transition-state theory on HSE06-D3(BJ)//r2SCAN+rVV10 run on amorphous HfO2 with 6.7 OH per nm², reaction [C6H5N]H* + Y(MeCp)3 → [C6H5N]Y(MeCp)2* + MeCpH (Y(MeCp)3 = tris(methylcyclopentadienyl)yttrium) at a full inhibitor layer of aniline (bound by aniline + OH* → C6H6N* + H2O; 4.2 per nm²), 1.19 nm² cell, gas at 10 Pa (remark: not checked against measurements; from a constrained structure, not a true saddle; one patch of a glass that a learned potential made; the final products' energy is unknown; with estimated vibrations) finished: log10 of the net turnover frequency in s⁻¹ at 150 °C, neglecting competing reactions = -40.2, log10 of the net turnover frequency in s⁻¹ at 250 °C, neglecting competing reactions = -33.1, log10 of the net turnover frequency in s⁻¹ at 350 °C, neglecting competing reactions = -28.3
r2SCAN+rVV10 run on TiN(100) (clean surface), reaction C4H7O2* → C3H7* + CO2 at a full inhibitor layer of butanoic acid (bound by nPrCOOH → C4H7O2* + ½ H2; 5.6 per nm²), 1.78 nm² supercell (remark: this method missed its lab check on layers' densities and losses; a higher saddle may lie on the way) finished: activation barrier = 3.18 eV